Within r2SCAN+rVV10, Cs2Ag2PbBr6 (C2/m) is found to have a Cs 5p orbital occupancy per atom of 6.0, a band center ε_5p − E_VBM of occupied Cs states of -7.54 eV, an Ag 4d orbital occupancy per atom of 9.9, a band center ε_4d − E_VBM of occupied Ag states of -2.69 eV, a Pb 6s orbital occupancy per atom of 2.0 and a band center ε_6s − E_VBM of occupied Pb states of -6.82 eV. Within DFT (r2SCAN), La6CoPdPt2 (R3) is found to have a Pd 4d orbital occupancy per atom of 9.2, an EF-referenced center of mass of the occupied Pd 4d partial DOS of -3.45 eV, a Pt 5d orbital occupancy per atom of 8.9 and an EF-referenced center of mass of the occupied Pt 5d partial DOS of -3.88 eV. RhZnIn (P6̄2m, No. 189) was studied in DFT (r2SCAN), where its Rh 4d orbital occupancy per atom equals 8.7, its EF-referenced center of mass of the occupied Rh 4d partial DOS equals -2.33 eV, its Zn 3d orbital occupancy per atom equals 10, its EF-referenced center of mass of the occupied Zn 3d partial DOS equals -7.37 eV, its In 5s orbital occupancy per atom equals 1.2 and its EF-referenced center of mass of the occupied In 5s partial DOS equals -6.11 eV. RbY₃F₁₀ (Fm3̄m, No. 225) was studied in DFT (r2SCAN), where its Rb 4p orbital occupancy per atom equals 6.0, its band center ε_4p − E_VBM of occupied Rb states equals -6.26 eV, its Y 4d orbital occupancy per atom equals 0.9, its band center ε_4d − E_VBM of occupied Y states equals -2.16 eV, its F 2p orbital occupancy per atom equals 5.6 and its band center ε_2p − E_VBM of occupied F states equals -1.34 eV. Within r2SCAN+rVV10, Sn₂(OH)₂Cl₆·5H₂O (C2/c, No. 15) is found to have a H 1s orbital occupancy per atom of 0.4, a band center ε_1s − E_VBM of occupied H states of -6.69 eV, a Cl 3p orbital occupancy per atom of 5.5 and a band center ε_3p − E_VBM of occupied Cl states of -0.91 eV. Within r2SCAN+rVV10, TlAcSe2 (R-3m) is found to have a Se 4p orbital occupancy per atom of 4.6 and a band center ε_4p − E_VBM of occupied Se states of -1.89 eV. Li₂TeS₃ (P2₁/c, No. 14) was studied in DFT (r2SCAN), where its Te 5s orbital occupancy per atom equals 1.8, its band center ε_5s − E_VBM of occupied Te states equals -11.79 eV, its Te 5p orbital occupancy per atom equals 3.1, its S 3p orbital occupancy per atom equals 4.9 and its band center ε_3p − E_VBM of occupied S states equals -2.15 eV. Ti₂TaZn₆ (P6/mmm, No. 191) was studied in DFT (r2SCAN), where its Ti 3d orbital occupancy per atom equals 3.2, its EF-referenced center of mass of the occupied Ti 3d partial DOS equals -1.44 eV, its Ta 5d orbital occupancy per atom equals 4.7, its EF-referenced center of mass of the occupied Ta 5d partial DOS equals -2.11 eV, its Zn 3d orbital occupancy per atom equals 9.9 and its EF-referenced center of mass of the occupied Zn 3d partial DOS equals -7.43 eV. Within r2SCAN+rVV10, LaY2As3 (P-3m1) is found to have a La 5d orbital occupancy per atom of 2.0, a La 4f orbital occupancy per atom of 0.2, an EF-referenced center of mass of the occupied La 4f partial DOS of -1.44 eV, an Y 4d orbital occupancy per atom of 1.9, an As 4s orbital occupancy per atom of 1.5 and an EF-referenced center of mass of the occupied As 4s partial DOS of -10.05 eV. Within DFT (r2SCAN), NaBa2Nb5O15 (P4bm) is found to have a Ba 5p orbital occupancy per atom of 5.9, a band center ε_5p − E_VBM of occupied Ba states of -10.82 eV, a Nb 4d orbital occupancy per atom of 2.5, a band center ε_4d − E_VBM of occupied Nb states of -3.62 eV, an O 2p orbital occupancy per atom of 4.9 and a band center ε_2p − E_VBM of occupied O states of -2.21 eV. Within DFT (r2SCAN), Ba₂Ru₃O₁₀ (C2/m, No. 12) is found to have a Ba 5p orbital occupancy per atom of 5.9, an EF-referenced center of mass of the occupied Ba 5p partial DOS of -11.21 eV, a Ru 4d orbital occupancy per atom of 5.6, an EF-referenced center of mass of the occupied Ru 4d partial DOS of -4.61 eV, an O 2p orbital occupancy per atom of 4.9 and an EF-referenced center of mass of the occupied O 2p partial DOS of -3.49 eV. TiNiRhIn (I4̄m2, No. 119) was studied in DFT (r2SCAN), where its Ti 3d orbital occupancy per atom equals 2.8, its EF-referenced center of mass of the occupied Ti 3d partial DOS equals -2.34 eV, its Ni 3d orbital occupancy per atom equals 8.9, its EF-referenced center of mass of the occupied Ni 3d partial DOS equals -2.15 eV, its Rh 4d orbital occupancy per atom equals 8.4 and its EF-referenced center of mass of the occupied Rh 4d partial DOS equals -3.03 eV. Within DFT (r2SCAN), NbW (Cmmm, No. 65) is found to have a Nb 4d orbital occupancy per atom of 4.3, an EF-referenced center of mass of the occupied Nb 4d partial DOS of -1.99 eV, a W 5d orbital occupancy per atom of 4.9 and an EF-referenced center of mass of the occupied W 5d partial DOS of -2.18 eV. SrInAlGe₂ (P3m1, No. 156) was studied in DFT (r2SCAN), where its Ge 4s orbital occupancy per atom equals 1.4, its EF-referenced center of mass of the occupied Ge 4s partial DOS equals -8.58 eV, its Ge 4p orbital occupancy per atom equals 3.4 and its EF-referenced center of mass of the occupied Ge 4p partial DOS equals -2.72 eV. Ca6Sn2NCl (Fm-3m) was studied in r2SCAN+rVV10, where its Cl 3p orbital occupancy per atom equals 5.7 and its band center ε_3p − E_VBM of occupied Cl states equals -7.81 eV. Zn₆Ga₅Al (C2/m, No. 12) was studied in DFT (r2SCAN), where its Al 3p orbital occupancy per atom equals 2.6 and its EF-referenced center of mass of the occupied Al 3p partial DOS equals -4.29 eV.